compound & system & theory & remark & result \\
\hline
CoSi growth by thermal ALD from cobalt acetylacetonate, Co(acac)3, followed by SiH$_{4}$ and finally H$_{2}$ on a CoSi(100) surface terminated by both Co and Si & doses: 10 Pa for 2 s then 100 Pa for 10 s then 100 Pa for 10 s, with 5 s purges, acac: acetylacetonate & a mean-field microkinetic model on r²SCAN+rVV10//rev-vdW-DF2 (worse than guessing on published processes) & this model missed its lab check; the model has no sink for the precursor's carbon, so any that stays limits growth; the slab's lower magnetic state isn't used; no growth of CoSi, with solid SiO2 favoured; that may be false, as this functional puts deposition too far uphill & net Co atom uptake per ALD cycle at 100 °C 0.00 atoms/nm²; net Si atom uptake per ALD cycle at 100 °C 0.00 atoms/nm² \\
thermal atomic layer deposition of Co on Co(0001) from CoH(PF$_{3}$)$_{4}$ and NH$_{3}$, with CoH(PF$_{3}$)$_{4}$ dosed first & doses: 10 Pa for 2 s then 100 Pa for 10 s, with 5 s purges & a mean-field microkinetic model on rev-vdW-DF2 (worse than guessing on published processes) & this model missed its lab check; unlimited, CVD-like growth from an endless supply of gas, with solid Co2P favoured; the precursor alone deposits more if its residues can form a compound; not yet steady & net Co atom uptake per ALD cycle at 300 °C 1.1 atoms/nm² \\
thermal ALD of CoSi2 on Co/Si-terminated CoSi2(110) from Co2(CO)8, then Si2Cl6, then H2 & doses: 10 Pa for 2 s then 100 Pa for 10 s then 100 Pa for 10 s, with 5 s purges & a mean-field microkinetic model on rev-vdW-DF2 (worse than guessing on published processes) & this model missed its lab check; growth from the precursor alone may be false; the model has no sink for the precursor's carbon, so any that stays limits growth; unlimited, CVD-like growth from an endless supply of gas, off the film's composition, with solid C favoured & net Co atom uptake per ALD cycle at 300 °C 5.4 atoms/nm²; net Si atom uptake per ALD cycle at 300 °C 0.00 atoms/nm²; net Co atom uptake per ALD cycle at 400 °C 58 atoms/nm²; net Si atom uptake per ALD cycle at 400 °C 0.028 atoms/nm² \\